Computed values

monoclinic HfO2, Mg on the Hf site neighboring N on the O site, charge +2, spin 1/2, on the O site with 3 Hf at a mean 2.08 Å, about C1 symmetry, nucleus: O with 1 N at 1.36 Å and 2 Hf at 2.15 to 2.26 Å, 1.36 Å from the atom with the most spin
functional: PBEsol on HSE06 geometries
¹⁷O A_iso: -4.71 MHz
¹⁷O dipolar hyperfine coupling T (A∥ = a_iso + 2T): -24.0 MHz
C_Q(¹⁷O): -10.8 MHz
Voronoi spin population of the atom: 0.143 electrons

alpha-quartz SiO2 [P3221, no. 154], B on the Si site neighboring B on the Si site, charge -1, spin 1/2, about C1 symmetry, nucleus: O with 2 B at 1.59 to 1.61 Å, with the most spin
functional: hybrid DFT (HSE06)
¹⁷O A_iso: -63.1 MHz
¹⁷O dipolar hyperfine coupling T (A∥ = a_iso + 2T): -135 MHz
C_Q(¹⁷O): -13.3 MHz
η_EFG: 0.89
Voronoi spin population of the atom: 0.884 electrons
net s-electron spin within the atom's projector augmented-wave sphere: 0.014 electrons

α-Al2O3, Cu on the Al site, charge 0, spin 1, about C3 symmetry, nucleus: O with 4 Al at 1.85 to 1.98 Å, 4.18 Å from the atom with the most spin, mean of 3 alike
functional: r2SCAN on HSE06 geometries
remark: in a test radical the isotropic part was over 25% off the all-electron value
¹⁷O A_iso: -2.14 MHz
¹⁷O dipolar hyperfine coupling T (A∥ = a_iso + 2T): -1.02 MHz

bixbyite In2O3 [Ia-3, no. 206], interstitial O, charge +1, spin 1/2, about C1 symmetry, nucleus: O with 1 O at 1.32 Å and 2 In at 2.20 to 2.27 Å, 1.32 Å from the atom with the most spin
functional: r2SCAN on HSE06 geometries
remark: in a test radical the isotropic part was over 25% off the all-electron value
¹⁷O A_iso: -50.4 MHz
¹⁷O dipolar hyperfine coupling T (A∥ = a_iso + 2T): -66.5 MHz